First-principles data

r2SCAN run on IrB [P-6m2] finished: density = 15.67 g/cm³, energy above competing phases = 46 meV/atom, cohesive energy = 6.87 eV/atom, states at Fermi level = 0.41 per eV per atom